Calculated properties

1. orthorhombic B4 Sc1 Y1 (Immm): GGA-PBEsol (remark: without LO-TO splitting) highest Γ-point phonon frequency 708 cm⁻¹
2. orthorhombic P1 Te1 Ti1 (Immm), using the TiPSe cell parameters: PET-OMat-S (machine-learned potential) (remark: without LO-TO splitting) highest Γ-point phonon frequency 442 cm⁻¹
3. orthorhombic Ag1 Cd1 Sr2 (Amm2): PET-OMAD-S (machine-learned potential) (remark: without LO-TO splitting) highest Γ-point phonon frequency 123 cm⁻¹
4. orthorhombic Si2 Ta1 (Fddd), +6.75% [100]/[001] shear strain: SevenNet-0 (machine-learned potential) (remark: without LO-TO splitting) highest Γ-point phonon frequency 340 cm⁻¹
5. tetragonal Al2 Cu1 Zr1 (P4/mmm): HSE (remark: without LO-TO splitting) highest Γ-point phonon frequency 345 cm⁻¹
6. rhombohedral ordered Cd0.75Zn0.25Se0.25Te0.75 (R3m), (10-10) plane strained biaxially by -0.75%: GGA-PBEsol (remark: without LO-TO splitting) highest Γ-point phonon frequency 215 cm⁻¹
7. orthorhombic Cd1 Pb2 S3 (Immm), (001) plane strained biaxially by +4.5%: SG4 (remark: without LO-TO splitting) highest Γ-point phonon frequency 226 cm⁻¹
8. orthorhombic In1 Li1 O6 Si2 (C222): GGA-PBEsol (remark: without LO-TO splitting) highest Γ-point phonon frequency 1095 cm⁻¹
9. tetragonal Ag1 As1 Sc2 Se2 (I-4m2), ε_[100] = +1%, uniaxial: GGA-PBEsol (remark: without LO-TO splitting) highest Γ-point phonon frequency 270 cm⁻¹
10. TiNiC (P-62m): SevenNet-l3i5 (machine-learned potential) (remark: without LO-TO splitting) highest Γ-point phonon frequency 532 cm⁻¹
11. trigonal Pt1 S6 Sn1 Ti1 (P3m1), +1.8% [1-100]/[11-20] shear strain: r²SCAN+D3(BJ) (remark: without LO-TO splitting) highest Γ-point phonon frequency 381 cm⁻¹
12. SrBi2O6 (P-31m), +1.5% biaxial strain in the (10-10) plane: GGA-PBEsol (remark: without LO-TO splitting) highest Γ-point phonon frequency 552 cm⁻¹